Calculated properties

Formula; Case; Functional; Remark; Result
surface-hydroxylated m-ZrO2(-111) (4.5 OH_br/nm²); O atom (bonded to C, and to Zr of the surface) of intact adsorbed CoCp(CO)2, surface coverage 0.75 nm⁻²; HSE06 ΔSCF on r2SCAN+rVV10 geometries; "its lab check passed, but had no case like this; less sure, as electrons probably drifted into a level that the hole pulls down"; "binding energy E_b of the oxygen 1s level with respect to the vacuum level of the surface without adsorbates (calibrated to one measured line) 538.71 eV; ΔE_B(O 1s) relative to the substrate line 4.08 eV"
amorphous Al2O3 with 7.2 OH per nm²; O atom (bonded to P, and to Al of the surface) of intact adsorbed BuPO3H2, coverage 0.45 per nm²; HSE06 ΔSCF on r2SCAN+rVV10 geometries; "its lab check passed, but had no case like this; one small patch, and a learned potential made the glass; the surface is metastable, as it has a lower form"; "binding energy E_b of the oxygen 1s level with respect to the vacuum level of the surface without adsorbates (calibrated to one measured line) 537.32 eV; ΔE_B(O 1s) relative to the substrate line 1.33 eV"
p(2×2)-O/Pt(111) (0.25 ML, fcc hollow); "surface O atom (bonded to Pt, and to C of the adsorbate; 0.9 Å above the adsorbate-free surface's top heavy atom) beside reacted pyridine (split into C5H4N (on O and Pt) and H (on Pt)), surface coverage 0.94 nm⁻²"; r2SCAN ΔSCF on r2SCAN+rVV10 geometries; "its lab check passed, but had no case like this; other products may be lower"; BE(O 1s) relative to the Fermi edge with single-line experimental calibration 530.51 eV
O-precovered Ru(0001) (0.25 ML, hcp sites, 2×2); "O atom (bonded to C and Si, and to Ru of the surface; one of 2 alike) of intact adsorbed Si(nPr)(OMe)3, surface coverage 0.57 nm⁻²"; PBEsol ΔSCF on r2SCAN+rVV10 geometries; its lab check passed, but had no case like this; BE(O 1s) relative to the Fermi edge with single-line experimental calibration 532.56 eV
m-phase HfO2(010) film between TiN(001) contacts with 7.5 added oxygen atoms per square nanometer; "added O atom (bonded to 5 Ti at 2.09 to 2.23 Å; 2.4 Å into the electrode from the electrode's outer plane) at interstitial O (2.4 Å into the electrode from the electrode's outer plane) in a stack"; PBEsol ΔSCF on r2SCAN geometries; "atoms' shifts narrowly missed their lab check; one small model of the interface; includes a wider rearrangement of the stack"; O 1s XPS peak position in binding energy (E_F = 0, calibrated to one measured peak) 530.93 eV
amorphous SiO2 with 4.1 Si-CH3 groups/nm²; "O atom (in C12H28HfO4; bonded to C and Hf, and to Si of the surface) of reacted Hf(OiPr)4 (split into C9H21HfO3 (on O) and C3H7O (on Si)), surface coverage 0.34 nm⁻²"; r2SCAN ΔSCF on r2SCAN+rVV10 geometries; "its lab check passed, but had no case like this; one small patch, and a learned potential made the glass; other products may be lower"; "binding energy E_b of the oxygen 1s level with respect to the vacuum level of the surface without adsorbates (calibrated to one measured line) 537.61 eV; ΔE_B(O 1s) relative to the substrate line 0.27 eV; O 1s initial-state shift vs. the substrate line 0.59 eV; final-state (screening) contribution to the O 1s binding energy shift from the substrate line -0.32 eV"
OH-terminated m-HfO2(-111) (terminal OH: 2.3 nm⁻², bridging OH: 2.3 nm⁻²); "surface O atom (bonded to 2 Hf, and to Zn of the adsorbate; 0.7 Å below the adsorbate-free surface's top heavy atom) beside the adsorbed product of the step O-ZnEt* + H2O → O-Zn(OH)* + C2H6 (earlier: ZnEt2 binds at O-H and loses Et as C2H6), surface coverage 0.76 nm⁻²"; r2SCAN ΔSCF on r2SCAN+rVV10 geometries; "its lab check passed, but had no case like this; the product may have lower forms"; "binding energy E_b of the oxygen 1s level with respect to the vacuum level of the surface without adsorbates (calibrated to one measured line) 534.71 eV; ΔE_B(O 1s) relative to the substrate line -0.50 eV; O 1s initial-state shift vs. the substrate line -0.68 eV; final-state (screening) contribution to the O 1s binding energy shift from the substrate line 0.18 eV"
bare Si0.5Ge0.5(100) slab with surface dimers buckled in a p(2 × 2) pattern; O atom (bonded to 2 H, and to Si of the surface) of intact adsorbed H2O, surface coverage 0.82 nm⁻²; PBEsol ΔSCF on r2SCAN+rVV10 geometries; one random arrangement of the alloy; binding energy E_b of the oxygen 1s level with respect to the vacuum level of the surface without adsorbates (calibrated to one measured line) 539.66 eV
hydroxylated MgO(111) surface with 13.1 bridging OH groups per nm²; "surface O atom (bonded to 3 Mg, and to Ti of the adsorbate; 0.1 Å above the adsorbate-free surface's top heavy atom) beside the adsorbed product of the step O-H* + TiCl4 → O-TiCl3* + HCl, surface coverage 1.09 nm⁻²"; HSE06 ΔSCF on r2SCAN+rVV10 geometries; "its lab check passed, but had no case like this; the product may have lower forms"; "binding energy E_b of the oxygen 1s level with respect to the vacuum level of the surface without adsorbates (calibrated to one measured line) 532.81 eV; ΔE_B(O 1s) relative to the substrate line 0.73 eV"
OH-covered β-Ga2O3(010) (terminal hydroxyl density 5.8 nm⁻², bridging hydroxyl density 5.8 nm⁻²); "surface O atom (bonded to 2 Ga, and to Al of the adsorbate; 1.8 Å below the adsorbate-free surface's top heavy atom) beside the adsorbed product of the step O-H* + AlCl3 → O-AlCl2* + HCl, surface coverage 0.73 nm⁻²"; PBEsol ΔSCF on r2SCAN+rVV10 geometries; "its lab check passed, but had no case like this; the product may have lower forms"; "binding energy E_b of the oxygen 1s level with respect to the vacuum level of the surface without adsorbates (calibrated to one measured line) 535.79 eV; ΔE_B(O 1s) relative to the substrate line 0.01 eV"
pristine (010) facet of Pnma NiSi (smallest lattice constant b); "O atom (bonded to S, and to Si of the surface; one of 2 alike) of intact adsorbed SO2, surface coverage 0.89 nm⁻²"; r2SCAN ΔSCF on r2SCAN+rVV10 geometries; "its lab check passed, but had no case like this; the thin slab distorts; the surface is metastable, as it has a lower form"; BE(O 1s) relative to the Fermi edge with single-line experimental calibration 531.63 eV
bare Cu(100); O atom (bonded to H and C, and to 2 Cu of the surface) of intact adsorbed iPrOH, coverage 0.99 per nm²; RPBE ΔSCF on r2SCAN+rVV10 geometries; -; BE(O 1s) relative to the Fermi edge with single-line experimental calibration 533.33 eV
non-crystalline InGaZnO4 carrying 6.9 OH per nm² of surface; "O atom (in C6H19N3OTa; bonded to H and Ta) of the adsorbed product of the step O-Ta(NMe2)4* + H2O → O-Ta(NMe2)3(OH)* + HNMe2 (earlier: Ta(NMe2)5 binds at O-H and loses NMe2 as HNMe2), surface coverage 0.86 nm⁻²"; PBEsol ΔSCF on r2SCAN+rVV10 geometries; "its lab check passed, but had no case like this; one small patch, and a learned potential made the glass; the surface is metastable, as it has a lower form; the product may have lower forms"; "binding energy E_b of the oxygen 1s level with respect to the vacuum level of the surface without adsorbates (calibrated to one measured line) 536.25 eV; ΔE_B(O 1s) relative to the substrate line 1.61 eV"
In2O3(111) (bixbyite, hydroxylated, bridging OH: 3.4 nm⁻²); "surface O atom (bonded to H and In, and to Ga of the adsorbate; 0.8 Å above the adsorbate-free surface's top heavy atom) beside the adsorbed product of the step O-GaEt2* + H2O → O-GaEt(OH)* + C2H6 (earlier: GaEt3 binds at O-H and loses Et as C2H6), surface coverage 0.56 nm⁻²"; HSE06 ΔSCF on r2SCAN+rVV10 geometries; "its lab check passed, but had no case like this; the product may have lower forms"; "binding energy E_b of the oxygen 1s level with respect to the vacuum level of the surface without adsorbates (calibrated to one measured line) 536.01 eV; ΔE_B(O 1s) relative to the substrate line 2.19 eV"
La2O3(0001) (hexagonal, hydroxylated, 10.0 OH/nm²); "O atom (in HO2; bonded to H and O, and to La of the surface; donating an H bond to O) of the adsorbed product of the step OH* + H2O2 → OOH* + H2O, surface coverage 0.83 nm⁻²"; HSE06 ΔSCF on r2SCAN+rVV10 geometries; "its lab check passed, but had no case like this; one of several forms of this termination; the surface is metastable, as it has a lower form; the product may have lower forms; a little less sure, as it converged slowly"; binding energy E_b of the oxygen 1s level with respect to the vacuum level of the surface without adsorbates (calibrated to one measured line) 536.46 eV
monoclinic HfO2(010) sandwiched between Pt(111) electrodes; "O atom (bonded to 3 Hf at 1.99 to 2.16 Å; 2.7 Å from the defect's centre; 4.4 Å into the monoclinic HfO2(010) from the electrode's outer plane) at H on O's site (1.7 Å into the monoclinic HfO2(010) from the electrode's outer plane) in a stack"; PBEsol ΔSCF on r2SCAN geometries; "atoms' shifts narrowly missed their lab check; one small model of the interface; the oxide's binding energies are probably too high"; O 1s XPS peak position in binding energy (E_F = 0, calibrated to one measured peak) 530.38 eV
clean TiN(100); "O atom (in C4H10O3P; bonded to P, and to Ti of the surface; one of 2 alike) of reacted BuPO3H2 (split into C4H10O3P (on Ti) and H (on Ti)), surface coverage 0.56 nm⁻²"; PBEsol ΔSCF on r2SCAN+rVV10 geometries; "its lab check passed, but had no case like this; other products may be lower"; BE(O 1s) relative to the Fermi edge with single-line experimental calibration 531.48 eV
H-covered Ge(100)-p(2×1) with all dimers doubly occupied (one H per dimer Ge); "O atom (in HO3Ru; bonded to H and Ru, and to Ge of the surface) of reacted RuO4 (split into GeHO3Ru (with GeH from the slab, on Ge) and O (on Ge)), surface coverage 0.78 nm⁻²"; r2SCAN ΔSCF on r2SCAN+rVV10 geometries; "its lab check passed, but had no case like this; other products may be lower; less sure, as electrons probably drifted into a level that the hole pulls down"; binding energy E_b of the oxygen 1s level with respect to the vacuum level of the surface without adsorbates (calibrated to one measured line) 535.95 eV
hydroxylated rutile SnO2(110) with 4.7 terminal and 4.7 bridging OH per nm²; "surface O atom (bonded to Sn, and to Sn of the adsorbate; accepting an H bond from O; level with the adsorbate-free surface's top heavy atom) beside the adsorbed product of the step (O)2Sn(NMe2)2* + H2O → (O)2Sn(NMe2)(OH)* + HNMe2 (earlier: Sn(NMe2)4 binds at O-H and loses NMe2 as HNMe2, then the grafted group loses NMe2 as HNMe2 to another O-H), surface coverage 0.78 nm⁻²"; HSE06 ΔSCF on r2SCAN+rVV10 geometries; "its lab check passed, but had no case like this; one NMe2 had taken a further hydrogen beforehand, which the equation doesn't show; the product may have lower forms"; "binding energy E_b of the oxygen 1s level with respect to the vacuum level of the surface without adsorbates (calibrated to one measured line) 535.34 eV; ΔE_B(O 1s) relative to the substrate line -0.69 eV"
AlN(0001) with three OH and one H2O per four outermost Al atoms, one on each; "surface O atom (bonded to 2 H; accepting an H bond from O, donating 2 H bonds to O; 1.5 Å above the adsorbate-free surface's top heavy atom) beside reacted acetic acid (split into C2H3O2 (on Al) and H (on O)), surface coverage 1.00 nm⁻²"; PBEsol ΔSCF on r2SCAN+rVV10 geometries; "its lab check passed, but had no case like this; the slab has an unscreened polarization field; the surface is metastable, as it has a lower form; the slab's own field lowers the top's lines by roughly 0.55 eV against the substrate's; other products may be lower"; binding energy E_b of the oxygen 1s level with respect to the vacuum level of the surface without adsorbates (calibrated to one measured line) 537.42 eV
bare wurtzite ZnO(10-10); "O atom (in C3H7O; bonded to C, and to 2 Zn of the surface) of the adsorbed product of the step Ti(OiPr)4 → Ti(OiPr)3* + OiPr*, coverage 0.75 per nm²"; r2SCAN ΔSCF on r2SCAN+rVV10 geometries; "its lab check passed, but had no case like this; the product may have lower forms"; "binding energy E_b of the oxygen 1s level with respect to the vacuum level of the surface without adsorbates (calibrated to one measured line) 535.70 eV; ΔE_B(O 1s) relative to the substrate line 0.23 eV; O 1s initial-state shift vs. the substrate line -0.39 eV; final-state (screening) contribution to the O 1s binding energy shift from the substrate line 0.62 eV"
non-crystalline Ta2O5 carrying 4.7 OH per nm² of surface; "O atom (in C4H14N2OZr; bonded to H and Zr; accepting an H bond from O, donating an H bond to O) of the adsorbed product of the step O-Zr(NMe2)3* + H2O → O-Zr(NMe2)2(OH)* + HNMe2 (earlier: Zr(NMe2)4 binds at O-H and loses NMe2 as HNMe2), surface coverage 0.79 nm⁻²"; HSE06 ΔSCF on r2SCAN+rVV10 geometries; "its lab check passed, but had no case like this; one small patch, and a learned potential made the glass; the surface is metastable, as it has a lower form; one NMe2 had taken a further hydrogen beforehand, which the equation doesn't show; the product may have lower forms"; "binding energy E_b of the oxygen 1s level with respect to the vacuum level of the surface without adsorbates (calibrated to one measured line) 536.00 eV; ΔE_B(O 1s) relative to the substrate line 0.69 eV"
Si(100)-(2×1), with one OH and one H on each dimer, and every OH on the same side of the row; "O atom (in C3HCoNO4; bonded to N, and to Si of the surface) of reacted Co(CO)3(NO) (turned into C3HCoNO4 (with H from the slab, on Si)), coverage 0.85 per nm²"; r2SCAN ΔSCF on r2SCAN+rVV10 geometries; "its lab check passed, but had no case like this; the surface is metastable, as it has a lower form; other products may be lower; less sure, as electrons probably drifted into a level that the hole pulls down"; binding energy E_b of the oxygen 1s level with respect to the vacuum level of the surface without adsorbates (calibrated to one measured line) 536.52 eV
bare Pd(111); O atom (bonded to Mo) of intact adsorbed MoO2Cl2, coverage 0.95 per nm²; PBEsol ΔSCF on r2SCAN+rVV10 geometries; "its lab check passed, but had no case like this; at best metastable, as a reacted form is lower"; BE(O 1s) relative to the Fermi edge with single-line experimental calibration 529.48 eV
TaN(001)/a-SiO2/TaN(001) stack with 4.0 extra O atoms per nm²; "O atom (bonded to 1 Si at 1.66 Å and 1 Ta at 1.92 Å with an angle of 141°; 2.7 Å from the defect's centre; 2.2 Å into the amorphous SiO2 from the electrode's outer plane) at interstitial N (2.0 Å into the amorphous SiO2 from the electrode's outer plane) in a stack"; PBEsol ΔSCF on r2SCAN geometries; "atoms' shifts narrowly missed their lab check; one small model of the interface; atoms move off their sites; the oxide's binding energies are probably too high"; O 1s XPS peak position in binding energy (E_F = 0, calibrated to one measured peak) 530.73 eV
bare, distorted (100) surface of cubic TaN; "O atom (bonded to C, and to Ta of the surface; one of 2 alike) of intact adsorbed CO2, surface coverage 0.65 nm⁻²"; r2SCAN ΔSCF on r2SCAN+rVV10 geometries; "its lab check passed, but had no case like this; the thin slab distorts; the surface is metastable, as it has a lower form; the slab is probably too thin, so it may be 0.4 eV off; a bond of the surface opens"; BE(O 1s) relative to the Fermi edge with single-line experimental calibration 531.14 eV
bare rutile TiO2(110); "surface O atom (bonded to H and 2 Ti; level with the adsorbate-free surface's top heavy atom) beside reacted HCOOH (split into CHO2 (on Ti) and H (on O)), coverage 0.87 per nm²"; PBEsol ΔSCF on r2SCAN+rVV10 geometries; other products may be lower; "binding energy E_b of the oxygen 1s level with respect to the vacuum level of the surface without adsorbates (calibrated to one measured line) 537.27 eV; ΔE_B(O 1s) relative to the substrate line 1.15 eV"
p(2×2)-O/Ir(111) (0.25 ML, fcc hollow); "surface O atom (bonded to H, and to Si of the adsorbate; 1.9 Å above the adsorbate-free surface's top heavy atom) beside reacted SiH3(NMe2) (split into C2H7NSi (on Ir and O), H (on Ir) and OH (with O from the slab, with no bond to the surface)), surface coverage 0.98 nm⁻²"; RPBE ΔSCF on r2SCAN+rVV10 geometries; "its lab check passed, but had no case like this; other products may be lower"; BE(O 1s) relative to the Fermi edge with single-line experimental calibration 531.28 eV
uncovered (110) face of tungsten; O atom (bonded to O) of intact adsorbed O2, surface coverage 0.88 nm⁻²; PBEsol ΔSCF on r2SCAN+rVV10 geometries; "its lab check passed, but had no case like this; at best metastable, as a reacted form is lower"; BE(O 1s) relative to the Fermi edge with single-line experimental calibration 530.46 eV
amorphous Si2N2O terminated with 1.7 NH2, 3.4 OH and 3.4 NH per nm²; "surface O atom (bonded to H and Si, and to Hf of the adsorbate; donating an H bond to O; 1.3 Å below the adsorbate-free surface's top heavy atom) beside intact adsorbed Hf(OMe)4, surface coverage 0.85 nm⁻²"; HSE06 ΔSCF on r2SCAN+rVV10 geometries; "its lab check passed, but had no case like this; one small patch, and a learned potential made the glass; the surface is metastable, as it has a lower form"; "binding energy E_b of the oxygen 1s level with respect to the vacuum level of the surface without adsorbates (calibrated to one measured line) 537.31 eV; ΔE_B(O 1s) relative to the substrate line 0.99 eV"
uncovered (111) face of rhodium; O atom (bonded to Mo) of intact adsorbed MoOCl4, surface coverage 1.01 nm⁻²; RPBE ΔSCF on r2SCAN+rVV10 geometries; "its lab check passed, but had no case like this; at best metastable, as a reacted form is lower; a charge-transfer final state, so the main line may lie higher"; BE(O 1s) relative to the Fermi edge with single-line experimental calibration 530.07 eV
GaN(0001), with OH on three in four of the top Ga atoms and H2O on the rest; "surface O atom (bonded to Mo of the adsorbate; accepting an H bond from O; 1.6 Å above the adsorbate-free surface's top heavy atom) beside reacted MoF6 (turned into F6MoO (with O from the slab, on Ga)), coverage 0.95 per nm²"; r2SCAN ΔSCF on r2SCAN+rVV10 geometries; "its lab check passed, but had no case like this; the slab has an unscreened polarization field; the surface is metastable, as it has a lower form; the slab's own field lowers the top's lines by roughly 0.2 eV against the substrate's; other products may be lower; less sure, as electrons probably drifted into a level that the hole pulls down"; binding energy E_b of the oxygen 1s level with respect to the vacuum level of the surface without adsorbates (calibrated to one measured line) 536.97 eV